At the LAK on r2SCAN geometries level, an O atom (bonded to 2 In and 1 Ga; 2.43 Å from the defect) at an O vacancy holding one H (charge +1; as H on metal; the missing O was bonded to 2 In and 1 Ga; nearest metals Ga at 1.7 Å, In at 2.1 Å, In at 2.8 Å, Ga at 3.1 Å and Ga at 3.2 Å) in amorphous indium gallium oxide with an atomic In:Ga ratio of 1:1 (remark: such values missed their lab check; a learned potential made the glass) shows a ¹⁷O NMR quadrupolar coupling parameter C_Q of 5.86 MHz.
At the HSE06 on r2SCAN geometries level, P on Si's site at the C core of the basal 90° Shockley partial in SiC (P63mc) (4H polytype, Burgers vector 1/3⟨1-100⟩, line along ⟨11-20⟩, glide plane (0001), core structure: glide set, with the double-period reconstruction, one defect per 12.3 Å of line) (remark: the same calculation in r2SCAN missed its lab check in Si) shows a binding energy to the dislocation (positive = attractive) at a Fermi level 0.49 eV above the VBM of 0.36 eV and a binding energy to the dislocation (positive = attractive) at a Fermi level 2.91 eV above the VBM of 0.93 eV.
According to transition-state theory on r2SCAN+rVV10, MoCl5 adsorbed on a full inhibitor layer of C6H6 (bound by C6H6 → C6H5* + ½ H2; 2.6 per nm²), less one molecule per cell, on bare molybdenum(110) (1.54 nm² cell) (remark: not checked against measurements; with estimated vibrations) has an Arrhenius E$_{des}$ for intact molecular desorption at 400 °C of 6.44 eV, a log10 of the pre-exponential factor for molecular desorption in s⁻¹ at 400 °C of 18.1, a log10 of the molecular desorption rate constant in s⁻¹ at 250 °C of -44.0, a log10 of the molecular desorption rate constant in s⁻¹ at 400 °C of -30.2 and a log10 of the molecular desorption rate constant in s⁻¹ at 550 °C of -21.4.
At the PBE0-D3(BJ) on r2SCAN+rVV10 geometries level, one Kr atom in non-crystalline HfSiO$_{4}$ (at one cell's lowest site, centred 2.59 Å from the nearest atom of the undisturbed glass, closest contact Kr to O 2.82 Å) (remark: not checked against measurements; a learned potential made the glass) shows an E(host + dissolved gas) − E(host) − E(free gas) of 0.23 eV.
According to B2GP-PLYP-D3(BJ)//ωB97X-D3(BJ), gaseous TaCl5 (name: tantalum pentachloride) (remark: not checked against measurements) has a VIE of 11.30 eV, an IP_ad of 10.24 eV, a VEA of 2.20 eV, an adiabatic electron affinity (EA_a) of 2.47 eV and an E(neutral) − E(anion) at the anion's equilibrium geometry of 2.70 eV.
At the PW6B95-D3(BJ)//ωB97X-D3(BJ) level, the ligand-exchange pathway from MoBr$_{4}$ + SiH$_{2}$Cl$_{2}$ to MoBr$_{3}$Cl + SiH$_{2}$BrCl in the gas phase (remark: not checked against measurements) shows an activation enthalpy at 298 K relative to the separated reactants on the triplet surface of 71.7 kJ mol⁻¹.
At the DFT-HSE06 level, a tin dopant on an indium site (SnIn) in cubic indium monophosphide (F$\bar{4}$3m) (with the pure elements as reservoirs) (remark: not checked against measurements) shows a formation energy with the Fermi level at midgap of 0.46 eV, a lowest-formation-energy charge state at midgap of 1 e and a formation energy at the VBM for charge state +1 of -0.24 eV.
According to DFT-r2SCAN, an O atom (bonded to 1 In, 1 Ga and 1 Zn at 1.85 to 2.10 Å) in low-density non-crystalline InGaZnO$_{4}$ (mass density 5.53 g/cm³) (defect-free, quenched sample 4) (remark: such values missed their lab check; a learned potential made the glass) has a ¹⁷O NMR quadrupolar coupling parameter C_Q of 4.90 MHz and an asymmetry parameter η of the electric field gradient tensor of 0.36.
According to HSE06 on r2SCAN geometries, Co dopant on the Ge lattice site at the Shockley partial with 30° between its line and Burgers vector in germanium (Ge) (Fd$\bar{3}$m) (Burgers vector 1/6⟨112⟩, line along ⟨110⟩, glide plane (111), core structure: glide set, with its core atoms paired along the line, one defect per 16.1 Å of line) (remark: not checked against measurements; an electronic state is unsure) has a most stable charge state at the dislocation core with the Fermi level at mid-gap of -1 e, an equilibrium charge state q in the bulk for E$_{F}$ = E$_{VBM}$ + E$_{g}$/2 of -2 e, a 0/-1 charge-state transition energy in the bulk crystal, away from the dislocation, referenced to the bulk valence band edge of 0.11 eV and a -1/-2 charge-state transition energy in the bulk crystal, away from the dislocation, referenced to the bulk valence band edge of 0.25 eV.
According to HISS, a V_O–2H complex near the a-Al$_{2}$O$_{3}$/bixbyite In$_{2}$O$_{3}$(001) interface (1.2 Å into the amorphous Al2O3 from interface 1) (remark: one site in one model; a lower structure may be missing; not checked against measurements) has an E$_{b}$ relative to 2 free H atoms (positive if bound), at fixed charge q = +2 of 4.37 eV and a binding energy (positive if bound) relative to 2 free H atoms (Fermi level at the CBM of bixbyite In2O3) of 4.37 eV.
According to DFT-PBEsol, Sr-doped tetragonal (P42/nmc) Hf$_{0.5}$Zr$_{0.5}$O$_{2}$ with Sr on 6.25% of cation sites and compensating vacancies on 3.12% of O sites (clamped to the polar phase's (001) plane at 0% biaxial strain, in its own lowest orientation, one quasi-random Hf15Zr15Sr2O62 cell) (remark: the same calculation in r2SCAN+rVV10 missed its lab check; the tetragonal cell is distorted, and is tetragonal only on average) has a mean static relative permittivity at constant strain of 31.3, a strain-clamped static relative permittivity normal to the film, fourfold axis perpendicular to the film normal of 36.3, a lowest principal clamped static permittivity ε^S of 26.2, an intermediate principal static dielectric constant at constant strain of 29.8 and a largest principal static relative permittivity ε^S of 37.9.
At the r2SCAN+rVV10 level, the reaction B-N + HF → B-F + H-N of one molecule with one B-N bond in amorphous sp²-bonded BN (at one 1.46 Å bond picked for a low transition state, with the attacked B bonded to 3 N, and the leaving N to 3 B at angles of 95° and 139° to the bond, at the transition state) (remark: the glass is a bond-switching model; the highest of 2 saddles) shows a Bader charge on the attacked B atom of 2.28 e, an AIM charge on the departing nitrogen atom of -2.21 e, a partial charge (Bader) on the molecule's F of -0.78 e and a transferred-H Bader charge of 0.66 e.
According to DD-r2SCAN, Cr on Si's site in α-quartz SiO2 (P3221) (in its lowest form at each charge) (remark: not checked against measurements) has a (-1/0) CTL above the VBM of 5.71 eV, a pressure coefficient of the (0/-1) transition level relative to the valence band maximum of 68 meV/GPa and a pressure coefficient of E$_{C}$ − ε(0/-1) of 61 meV/GPa.
At the r2SCAN+rVV10 level, a free-standing (111) film of 5 cation layers cut from polar orthorhombic (Pca21) Hf0.5Zr0.5O2 (polar axis c, Hf and Zr in alternate planes, with 1 × (OH⁻ added on the positive face and H⁺ added on the negative face) per 45 Å² cell) (remark: not checked against measurements) shows a mean bond length ⟨d⟩ between OH and its 2 cation neighbours on the face with positive bound charge of 2.26 Å and an average Bader charge q$_{B}$ of OH bridging 2 cations on the positively polarised face of -0.69 e.
At the DFT-r2SCAN level, wurtzite ZnO with Na on 4.17% of the cation sites and compensating vacancies on 2.08% of the O sites (stress-free, one quasi-random Zn46Na2O47 cell) (remark: not checked against measurements) shows an ε$_{⊥}$^S (static, E ⊥ c) of 8.64 and a clamped static relative permittivity along the c axis of 9.63.
According to a collision-limit estimate on PBE0-D3(BJ), the gas-phase reaction ZnEtCl → ZnEt + Cl (remark: not checked against measurements) has an upper limit of log10 k∞ (k∞ in s⁻¹) at 200 °C of -32.2, an upper limit of log10 k∞ (k∞ in s⁻¹) at 300 °C of -23.6 and an upper limit of log10 k∞ (k∞ in s⁻¹) at 400 °C of -17.6.
At the HISS level, an H atom in an interstitial position near the boundary between nitrided SiO$_{2}$ and 4H-SiC polar faces (1.5 Å into the amorphous SiO2 from interface 1, the Si face, (0001), of 4H-SiC against nitrided SiO2, bonded to 1 C at charge +2, bonded to 1 C at charge -1) (remark: one site in one model; includes a wider rearrangement of the stack; not converged with the cell's size; the same calculation in HSE06 missed its lab check) shows an effective correlation energy U_eff at charge state +1 of 1.90 eV and an effective correlation energy U_eff at charge state 0 of 1.42 eV.
According to scalar-relativistic MP2, the isolated neutral Y–Tl diatomic system (lowest electronic state found, relative to the separate atoms) (remark: not checked against measurements; lacks spin-orbit coupling, which matters here; less sure, as one determinant describes the pair poorly) has a two-body interaction energy at 2.2 Å separation of 2.115 eV.
At the DFT-r2SCAN level, a free-standing (110) slab, 2.92 nm thick, of wolfram (W) (Im$\bar{3}$m) (13 atomic layers) (remark: not checked against measurements) shows an excess energy with respect to bulk at 0 K of 0.241 eV/atom and an excess energy normalized by the nominal surface area at 0 K of 3.53 J/m^2.
According to r2SCAN+SOC + Boltzmann transport with a constant mean free path, Sn$_{2}$Mg$_{2}$Ba (P4/nmm) (r2SCAN structure) (remark: the same calculation in r2SCAN missed its lab check; a component's sign depends on the scattering that is assumed; may not be converged; so anisotropic that a polycrystal's value can lie far from the mean) has a low-field Hall coefficient R$_{0}$ for H ∥ a at T = 295 K of -0.376 ×10⁻¹⁰ m³/C, a low-field ordinary Hall coefficient R$_{H}$ at 295 K for B ∥ c of 5.57 ×10⁻¹⁰ m³/C and a direction-averaged ordinary low-field Hall coefficient R$_{H}$ at 295 K (negative for electrons) of 1.61 ×10⁻¹⁰ m³/C.
At the DFT-r2SCAN level, interstitial carbon diffusion in baddeleyite-type hafnium(IV) oxide (path: the lowest for long-range travel within one plane, charge -2) (remark: a rival form or path lies close; not checked against measurements) shows a lowest principal value of the elastic dipole difference, saddle point minus orientation-averaged ground state (positive = expansive) of -5.8 eV, a middle eigenvalue of ΔP = P$_{saddle}$ − ⟨P$_{ground}$ state⟩, with ⟨ ⟩ the average over orientations (positive for lattice expansion) of -3.6 eV and a maximum eigenvalue of the elastic dipole difference P$_{saddle}$ − ⟨P$_{gs}$⟩, with ⟨ ⟩ the average over orientations (positive = expansive) of 11.5 eV.
At the rev-vdW-DF2 level, the decomposition step of surface-bound cyclic CH(O)CH$_{2}$CH$_{2}$CHCHCH to cyclic CCHCH(O)CH$_{2}$CH$_{2}$CH plus adsorbed H on Ru(0001) (remark: not checked against measurements) shows a reaction energy relative to isolated adsorbed species, without coadsorbate interactions of 0.04 eV.
At the DFT-PBEsol level, a lone Ir ad-atom on Cu(111) (unreacted with the surface) (remark: the same calculation in r2SCAN+rVV10 missed its lab check) shows a binding energy relative to the free atom (positive = bound) of 4.90 eV.
According to r2SCAN+rVV10, antipolar Pbca ZrO$_{2}$ co-doped with 6.25% Al and 3.12% Ce on the cation sublattice and charge-compensated by 1.56% vacancies on the O sublattice (stress-free, one quasi-random Zr29Al2CeO63 cell) has a cell volume normalised by the number of cation sites of 33.52 Å3.
At the PBE0-D3(BJ)/SMD//B3LYP-D4 level, the aqueous cleavage of the Ge-O bond of GeH3-OH by HF2⁻ (3 further explicit waters, etchant at 1 mol/L, associative path) (remark: this method missed its lab check; the change with temperature is unreliable; rough, as its top isn't a saddle) shows a log10(k$_{Eyring}$/s⁻¹) per bond at 80 °C with 1 mol/L etchant of 3.3.
According to DFT-r2SCAN, an O atom (bonded to 1 In and 2 Ga; 2.60 Å from the defect) at interstitial H (charge -1; as H on metal; nearest metals Ga at 1.6 Å, In at 2.2 Å, Ga at 3.0 Å, Zn at 3.0 Å and Ga at 3.3 Å) in amorphous In-Ga-Zn oxide (In:Ga:Zn = 2:3:1) (remark: such values missed their lab check; a learned potential made the glass; usually not the lowest form at this charge; includes a lasting rearrangement of the glass) has a ¹⁷O NMR quadrupolar coupling parameter C_Q of 5.65 MHz and an asymmetry parameter η of the electric field gradient tensor of 0.40.
According to scalar-relativistic ωB97M-V, the isolated neutral Nb–Sb diatomic system (lowest electronic state found, relative to the separate atoms) (remark: not checked against measurements) has a two-body interaction energy at 2.4 Å separation of -2.090 eV.
According to binary-encounter-Bethe (BEB) theory on Hartree-Fock orbitals with an ωB97M-V threshold, gaseous SiH3I (name: iodosilane) (remark: not checked against measurements) has a total EI cross section (70 eV) of 9.70 Å², a total EI cross section (100 eV) of 8.86 Å², a total EI cross section (200 eV) of 6.41 Å², a total EI cross section (500 eV) of 3.50 Å² and a total EI cross section (1000 eV) of 2.06 Å².
According to r2SCAN+rVV10, wurtzite ZnO with Be on 4.17% of the cation sites (stress-free, one quasi-random Zn46Be2O48 cell, lowest unconstrained path found for polarization reversal in 48 formula units) (remark: not checked against measurements) has a polarisation switching barrier of 62.0 meV per formula unit.
At the r2SCAN+rVV10 + harmonic transition-state theory on rescaled rev-vdW-DF2 geometries and vibrations level, outward O diffusion at Al-terminated θ-CuAl$_{2}$(001) (1.4 O atoms/nm², from its most stable site 2.15 to 5 Å deep to that up to 2.15 Å deep) (remark: not checked against measurements) shows a log₁₀ rate constant (s⁻¹) at 200 °C of -1.4, a log₁₀ rate constant (s⁻¹) at 300 °C of 1.1 and a log₁₀ rate constant (s⁻¹) at 400 °C of 2.9.
At the PBE0-D3(BJ)//ωB97X-D3(BJ) level, the gas-phase dissociative ionization e⁻ + SbCl2(NHMe) → SbCl2⁺ + NHMe + 2 e⁻ (remark: not checked against measurements) shows a thermochemical onset at 0 K of 10.86 eV.
At the rev-vdW-DF2 level, the reaction Al(N(CH3)2)2* + TaCl5* → Al(N(CH3)2)2Cl* + TaCl4* on Al-terminated Al3Ta(110) (remark: this method missed its lab check; a lower minimum lies just before the saddle; the top lies below the separated reactants or products) shows a transition-state energy relative to the separately adsorbed reactants of -0.02 eV.